DFT results

Crystal, Case, Theory, Remark, Result
interstitial O in a stack of monoclinic HfO2(010) between Mo(110) electrodes, "6.2 Å from the electrode's outer plane at interface 1, in the monoclinic HfO2, 9.4×10¹³ per cm²", HSE06, one site in one model; the defect moves or rebonds away from this site; only one void was searched; not checked against measurements, "ΔE_f at the gate-electrode Fermi level, O2 molecules as reference -4.11 eV"
Mg_Hf in the TiN(001)–m-HfO2(010)–TiN(001) capacitor stack with 7.5 surplus O per nm², "3.1 Å from the electrode's outer plane at interface 1, in the monoclinic HfO2, at a site bonded to 7 O, 9.4×10¹³ per cm²", r²SCAN, one site in one model; includes a wider rearrangement of the stack; not checked against measurements, formation energy at the electrode Fermi energy with respect to hexagonal close-packed Mg and Hf 3.20 eV
N replacing O in amorphous Al2O3 between ruthenium (0001) electrodes, "5.6 Å from the electrode's outer plane at interface 1, in the amorphous Al2O3, at a site bonded to 3 Al, 10.5×10¹³ per cm²", HSE06, one site in one model; includes a wider rearrangement of the stack; run without spin; not checked against measurements, "ΔE_f at the gate-electrode Fermi level, N2 and O2 molecules as references 3.82 eV"
Al on N's site in a stack of amorphous ZrO2 between TiN(001) electrodes with 5.2 more O per nm², "1.8 Å from the electrode's outer plane at interface 1, at a site bonded to 5 Ti, 8.6×10¹³ per cm²", r²SCAN, one site in one model; the defect moves or rebonds away from this site; includes another atom's leaving its site; includes a wider rearrangement of the stack; not checked against measurements, formation energy at the electrode's Fermi level (against fcc Al and N2 molecules) -1.08 eV